DFT results

C6H7NS (P-1)
functional: r2SCAN+rVV10 shifted to the HSE06 gap
onset of direct absorption at 1 per μm: 3.33 eV
calculated onset above band gap: 0.08 eV
onset of direct absorption at 10 per μm: 3.43 eV
direct absorption at 589 nm: 0.00 per μm
efficiency of an ideal solar cell 0.5 μm thick by direct absorption: 2.1 %

ordered NbW<sub>0.5</sub>Mo<sub>0.5</sub> (F-43m, No. 216)
functional: r2SCAN
states at the Fermi level: 0.58 per eV per atom

BaY(PO<sub>4</sub>)<sub>2</sub> (C2/m, No. 12)
functional: r2SCAN
calculated band gap: 0.69 eV

Sr<sub>2</sub>(PO<sub>4</sub>)Cl (Pbcm, No. 57)
functional: r2SCAN
field gradient Vzz (P): 0.78 ×10²¹ V/m²
field gradient's asymmetry (P): 0.44
field gradient Vzz (Cl): -2.75 ×10²¹ V/m²
field gradient's asymmetry (Cl): 0.43
quadrupole coupling size (Cl): 5.44 MHz
highest NQR line (Cl): 2.80 MHz

Ag<sub>5</sub>GaTe<sub>6</sub> (C2/m, No. 12)
functional: r2SCAN+rVV10
reflectance (450 nm): 32 %
reflectance (550 nm): 38 %
reflectance (633 nm): 47 %
reflectance (650 nm): 50 %

Zn<sub>4</sub>Al<sub>3</sub> (P-1, No. 2)
functional: r2SCAN
elastic constant (C44): 48.5 GPa
elastic constant (C55): 17.9 GPa
elastic constant (C66): 15.2 GPa
elastic constant (C14): 1.0 GPa
elastic constant (C15): 2.2 GPa
elastic constant (C16): -2.8 GPa

Ni<sub>3</sub>TiS<sub>4</sub> (P-43m, No. 215)
functional: r2SCAN
states at the Fermi level: 0.33 per eV per atom

Ni<sub>2</sub>CuSi (Fm-3m, No. 225)
functional: r2SCAN
shear modulus: 39.0 GPa
Young's modulus: 111 GPa
Poisson ratio: 0.42
density: 8.09 g/cm³
hydrostatic bulk modulus: 218 GPa
universal anisotropy index: 38

Au<sub>6</sub>Zn<sub>6</sub>Ga (P6/mmm, No. 191)
functional: r2SCAN
plasma frequency: 6.21 eV
rms Fermi velocity: 9.69 ×10⁵ m/s
resistivity times mean free path: 14.0 ×10⁻¹⁶ Ω m²
lowest plasma frequency: 6.20 eV
highest plasma frequency: 6.22 eV
resistivity times mean free path along best axis: 13.5 ×10⁻¹⁶ Ω m²

ZrAgB (P-3m1, No. 164)
functional: r2SCAN
states at the Fermi level per eV per atom of its element (Zr 4d): 0.70
states at the Fermi level per eV per atom of its element (Ag 4d): 0.035
states at the Fermi level per eV per atom of its element (B 2p): 0.074

RhAgZn<sub>2</sub> (P4/mmm, No. 123)
functional: r2SCAN
colour CIELAB (L*): 75
colour CIELAB (a*): -1
colour CIELAB (b*): 0.00
colour CIELAB (C*): 1

V<sub>6</sub>WGe (Pm-3, No. 200)
functional: r2SCAN
interband ε2 (0.5 eV): 119
interband ε2 (0.75 eV): 118
interband ε2 (1 eV): 72
interband ε2 (1.25 eV): 52
interband ε2 (1.5 eV): 35
interband ε2 (2 eV): 29

NiPtCu (P4/nmm, No. 129)
functional: r2SCAN
volume: 12.5 Å³ per atom

CeRu4B4 (I41/acd)
functional: r2SCAN
electrons per atom (filled shells, Ce 5d): 2.3
band centre from the Fermi level (filled shells, Ce 5d): -3.10 eV
electrons per atom (filled shells, Ce 4f): 1.0
band centre from the Fermi level (filled shells, Ce 4f): -1.02 eV
electrons per atom (filled shells, Ru 4d): 7.1
band centre from the Fermi level (filled shells, Ru 4d): -2.87 eV

C<sub>21</sub>H<sub>15</sub>ClO<sub>2</sub>S (P-1, No. 2)
functional: r2SCAN + SOC
valence spin splitting: 0.00 meV
valence spin splitting coefficient α: 0.00 eV Å
conduction spin splitting: 0.00 meV
conduction spin splitting coefficient α: 0.00 eV Å

Ba<sub>2</sub>NiPuO<sub>6</sub> (Fm-3m, No. 225)
functional: r2SCAN+U
magnetisation: 0.33 T

Y2Ir3GaSi4 (P-4m2)
functional: r2SCAN
interband ε2 (0.5 eV): 74
interband ε2 (0.75 eV): 41
interband ε2 (1 eV): 28
interband ε2 (1.25 eV): 22
interband ε2 (1.5 eV): 20
interband ε2 (2 eV): 14

InTiVBr<sub>6</sub> (C2, No. 5)
functional: r2SCAN+U+rVV10
hole mass (at 12° from the normal to the ab plane): 1.5 m_e
hole mass (along b): 2.4 m_e
hole mass (at 12° from a): 5.5 m_e

Ti2Nb2GaC3 (P63/mmc)
functional: r2SCAN
formation energy: -0.78 eV per atom

C<sub>16</sub>H<sub>22</sub>O<sub>14</sub>P<sub>4</sub>Pr<sub>2</sub> (P-1, No. 2)
functional: r2SCAN+rVV10
elastic constant (C24): -1.0 GPa
elastic constant (C25): -6.8 GPa
elastic constant (C26): 4.3 GPa
elastic constant (C34): 15.5 GPa
elastic constant (C35): -5.4 GPa
elastic constant (C36): -0.3 GPa

Rb<sub>2</sub>Np<sub>2</sub>SnSe<sub>6</sub> (C2/m, No. 12)
functional: r2SCAN+rVV10
electron mass (along b): 39 m_e

Ba<sub>2</sub>PuAmO<sub>6</sub> (Fm-3m, No. 225)
functional: r2SCAN
formation energy: -3.17 eV per atom

BaNiAl<sub>4</sub> (Pmma, No. 51)
functional: r2SCAN
colour CIELAB (L*): 78
colour CIELAB (a*): -2
colour CIELAB (b*): -3
colour CIELAB (C*): 3

Ra2Mn2OSe2F2 (I4/mmm)
functional: r2SCAN
mean Bader basin volume (Ra): 27.7 Å³
mean Bader basin volume (Mn): 11.7 Å³
mean Bader basin volume (O): 14.5 Å³
mean Bader basin volume (Se): 32.5 Å³
mean Bader basin volume (F): 15.2 Å³

YAu<sub>4</sub>Zn<sub>2</sub> (I4/mmm, No. 139)
functional: r2SCAN
mean interband ε2 from 800 to 2500 nm: 33

Eu2Co12P7 (P-6)
functional: r2SCAN
shear modulus: 108 GPa
Young's modulus: 270 GPa
Poisson ratio: 0.25
density: 8.04 g/cm³
hydrostatic bulk modulus: 183 GPa
universal anisotropy index: 0.05

C<sub>14</sub>H<sub>28</sub>CoN<sub>2</sub>O<sub>12</sub> (P-1, No. 2)
functional: HSE06
sizes of the largest moments within atomic spheres (Co): 2.63 μB

pyrochlore In<sub>2</sub>Si<sub>2</sub>O<sub>7</sub>
functional: r2SCAN + SOC
valence spin splitting: 0.00 meV
valence spin splitting coefficient α: 0.00 eV Å
conduction spin splitting: 0.00 meV
conduction spin splitting coefficient α: 0.00 eV Å

MgZr<sub>2</sub>Co<sub>2</sub> (Immm, No. 71)
functional: r2SCAN
quadrupole coupling size (Zr): 5.58 MHz
highest NQR line (Zr): 1.58 MHz
field gradient Vzz (Co): 2.96 ×10²¹ V/m²
field gradient's asymmetry (Co): 0.37
quadrupole coupling size (Co): 30.1 MHz
highest NQR line (Co): 6.36 MHz

Nb3NiC (Cmcm)
functional: r2SCAN
formation energy: -0.40 eV per atom

Mg2Pt3In2 (R-3m)
functional: r2SCAN
unscreened plasma energy of free electrons: 5.32 eV
least unscreened plasma energy over polarisations: 2.65 eV
lowest plasmon: 12.40 eV
plasmonic quality −ε1/ε2 at 633 nm: 0.49
sunlight absorbed by an opaque piece: 36 %
daylight through a 10 nm film: 28 %

SrAgAu<sub>2</sub>Ga (I-4m2, No. 119)
functional: r2SCAN
calculated band gap with spin-orbit coupling: 0.00 eV